crystal; system; functional; remark; doublet-state electronic energy with respect to the quartet state [eV]
gaseous RuHF3⁻; quartet, anion of: trifluorohydridoruthenium; B2GP-PLYP-D3(BJ)//ωB97X-D3(BJ); -; 0.49
gaseous IrF5⁺; quartet, cation of: iridium pentafluoride; r²SCAN-D4//ωB97X-D3(BJ); the doublet is spin-contaminated, so the true gap may differ much; 0.41